{"compound": "hexagonal GaN", "system": "indium–manganese complex (In_Ga–Mn_Ga), charge -1, spin 5/2, about Cs symmetry, nucleus: Ga with 4 N at 1.90 to 1.96 Å, 3.18 Å from the atom with the most spin, mean of 2 alike", "method": "PBEsol on HSE06 geometries", "⁶⁹Ga quadrupolar coupling constant CQ [MHz]": -12.1, "spin density integrated over the atom's Voronoi cell [electrons]": 0.015}
{"compound": "beta-Ga2O3", "system": "sulfur–vacancy complex (S_O–v_Ga), charge 0, spin 1/2, on the Ga site with 4 O at a mean 1.84 Å and the O site with 3 Ga at a mean 1.87 Å, about C1 symmetry, nucleus: Ga with 6 O at 1.95 to 2.13 Å, 3.43 Å from the atom with the most spin", "method": "PBEsol on HSE06 geometries", "remark": "a lower, rearranged state exists", "⁶⁹Ga quadrupolar coupling constant CQ [MHz]": -17.3, "spin density integrated over the atom's Voronoi cell [electrons]": -0.002}